Calculated properties

Crystal  Symmetry  Theory  Remark  Intrinsic electrical conductivity divided by the relaxation time at 600 K [×10¹⁸ per Ω m s]  Intrinsic electrical conductivity divided by the relaxation time at 900 K [×10¹⁸ per Ω m s]
Ta2Ni3S8  #55  r2SCAN+SOC  The undoped crystal's own electrons and holes change the coefficient by 10 μV/K or more up to 10¹⁹ per cm³ at 600 K and up to 10²⁰ at 900 K, and the second set's often at heavier doping and lower temperature too. Those values, of which some even have their sign reversed, hang on the gap, and on giving electrons and holes the same relaxation time. r2SCAN usually makes a gap too narrow. HSE06 gives these bands a gap of 1.08 eV  0.018  0.28